Calculated properties

compound	symmetry	system	measured	theory	remark	result
Ag2HfSe3	C2/m	at 2 GPa	-	r2SCAN meta-GGA	-	volume 22.7 Å³/atom
V$_2$CoGa	Ama2, no. 40	-	-	MACE-MPA-0 (machine-learned potential)	-	bulk modulus 158 GPa
LiH3NBr	P21	-	-	GGA-PBEsol	-	lattice constant a 4.058 Å; lattice constant b 5.737 Å; lattice constant c 6.960 Å; density 2.204 g/cm³; mean distance to the nearest neighbour 1.446 Å; β of the conventional cell 105.0 °
HfNbO4	Pc	-	-	SevenNet-0 (machine-learned potential)	-	volume 11.2 Å³/atom
MnAl$_2$B$_2$	P4/mbm, no. 127	-	-	SevenNet-0 (machine-learned potential)	-	volume 9.7 Å³/atom
ordered W$_{0.5}$Mo$_{0.5}$	Fd-3m, no. 227	-	-	r2SCAN meta-GGA	doubtful	mean Fermi velocity 4.961 10⁵ m/s
SiP$_2$O$_7$	P6$_3$/m, no. 176	-	-	DD-RSH-CAM	-	calculated smallest direct gap 11.16 eV
FeTe	I4/m, no. 87	-	-	SevenNet-l3i5 (machine-learned potential)	-	elastic constant C11 84.16 GPa; elastic constant C12 48.38 GPa; elastic constant C13 30.45 GPa; elastic constant C33 107.8 GPa; elastic constant C44 38.38 GPa
Hf2VPt	P4/mmm	-	-	BEEF-vdW	-	energy of formation -0.51 eV/atom
zinc-blende CdO	-	-	-	SevenNet-l3i5 (machine-learned potential)	-	shear modulus (Hill average) 19.82 GPa; Young's modulus (Hill average) 55.79 GPa; energy relative to the wurtzite structure 10.24 meV/atom; Poisson's ratio (Hill average) 0.407
Cu$_4$AlGa$_2$BS$_8$	C2, no. 5	-	-	PBE0	-	calculated smallest direct gap 3.448 eV
Ba4PtAu	C2/m	-	-	BEEF-vdW	-	volume 49.3 Å³/atom
SiO$_2$	I4$_1$/amd, no. 141	-	SiO2 (amorphous, fused quartz fiber): density 2.2 g/cm³	HSE06 hybrid DFT	-	density 3.911 g/cm³; mean distance to the nearest neighbour 1.755 Å; lattice constant a 3.482 Å; lattice constant c 8.417 Å; shortest distance from Si to another atom 1.755 Å
NbPd$_6$Cu	Cmmm, no. 65	ordered P4/mmm structure	-	r2SCAN meta-GGA	-	density of states within about 0.4 eV of the Fermi level 0.721 states/eV per atom
SrCaNI	P-6m2	-	-	HSE06 hybrid DFT	-	density 4.490 g/cm³; mean distance to the nearest neighbour 2.769 Å; lattice constant a 3.899 Å; lattice constant c 15.09 Å; shortest distance from Ca to another atom 2.542 Å
IrRu$_8$	I4/mmm, no. 139	-	-	SevenNet-l3i5 (machine-learned potential)	-	elastic constant C44 139.7 GPa; Poisson's ratio (Hill average) 0.362; longitudinal speed of sound in a polycrystal 5.911 km/s; transverse speed of sound in a polycrystal 2.751 km/s; elastic Debye temperature 382.5 K